When alpha-quartz-type gallium arsenate is calculated with GGA-PBEsol, the CBM effective mass is 0.42 m₀.
We ran revTPSS on Nb3TaP3N (Pm, no. 6) (remark: doubtful: it includes the strain energy of another functional's geometry) and found that its ΔE_f is -0.92 eV/atom.
When a N substitutional on O (N_O) (3-fold site) in ordered Sn0.5Si0.5O2 (Cmmm, no. 65) (1 in every 16 substituted) is calculated with GGA-PBEsol, the unit-cell parameter a is 6.303 Å, the b-axis lattice constant is 6.465 Å, the length of lattice vector c is 2.962 Å, the avg. dopant–NN distance is 1.788 Å and the relative change in mean atomic volume is 0.998 %.
We ran r²SCAN+SOC on a (110) film of TiNiGe2 (about 10 Å thick (on the ordered crystal's own axes), with Pt for the outermost Ni) and found that its near-Fermi-level density of states (DOS, window half-width ≈ 0.2 eV) is 0.595 states/eV per atom.
We ran MACE-MPA-0 (machine-learned potential) on a neutral Ge vacancy (V_Ge) (site 5 of 6) in ordered Si0.5Ge0.5 (Cm, no. 8) (36-atom host supercell, Ge-rich regime) and found that its ΔE_f is 2.68 eV.
When a sheet of BiSbTe3 (P2/m) (2 layers) is calculated with PBE+D3(BJ), the valence band maximum below the vacuum level is 4.78 eV.
We ran HSEsol on a Bi substitutional on Te (Bi_Te) (next to 3 Cd and 1 Mg) in ordered Mg0.5Cd0.5Te (P3m1, no. 156) (1 in every 18 substituted) and found that its computed largest gap near E_F is 0.998 eV and its maximum local spin moment is 0.361 μB.
When a Sb substitutional on Sn (Sb_Sn) in SnTiS4 (Imma, no. 74) (1 in every 6 substituted) is calculated with GGA-PBEsol, the substitution energy is 0.52 eV.